Computed values

LAK gives Cu3Li [Pm-3m, no. 221] (remark: doubtful) a ⟨vF⟩ of 7.975 10⁵ m/s. DFT (LDA) predicts that AlGa2AsSb2 [P3m1, no. 156] ([0001] axis strained uniaxially by +1.5%) has a volume of 26.5 Å^3/atom. DFT-PBEsol predicts that ordered Cd0.25Mg0.75Se0.25Te0.75 [Amm2, no. 38] has a vt (polycrystal) of 1.733 km s⁻¹ and an elastic Debye temperature θD of 183.2 K. r2SCAN+D3(BJ) predicts that AgPdC4N4 [Cmcm, no. 63] has a volumetric mass density of 3.027 g/cm³, a nearest-neighbor distance averaged over all atoms of 1.334 Å, a cell length a of 10.48 Å and an avg. NN distance at the Pd site (4 neighbors) of 1.980 Å. DFT-HSE06 gives HgCuAgSiS4 [I-4, no. 82] (remark: doubtful) a harmonic mean of the directional hole effective masses of 0.502 m0. DFT-HSE06 predicts that Ru2Ti [P-6m2, no. 187] (in the unit cell of MoRu2) has a mean density of states in a window of roughly ±0.2 eV centred on EF of 0.792 states/eV per atom. TM gives Al5Ir [I4/mcm, no. 140] a volume of 16.3 Å^3/atom. BLYP+D3 predicts that ordered Cs0.5K0.5Br [R-3m, no. 166] (at 2 GPa) has a calculated E_gap of 4.49 eV. DFT-PBEsol predicts that Ga4AlP3Sb2 [R3m] (on the lattice of Ga4AlAs3Sb2) (remark: without LO-TO splitting) has a top zone-centre optical mode of 404 1/cm. DFT-HSE06 predicts that CrV3Ta2 [R-3m, no. 166] has a formation energy from the elements of -0.07 eV atom⁻¹. LAK gives ZrKCsF6 [P312, no. 149] a calculated E_gap of 7.24 eV. DFT-PBEsol gives chalcopyrite copper aluminium disulphide [I-42d, no. 122] a formation energy from the elements of -0.84 eV atom⁻¹.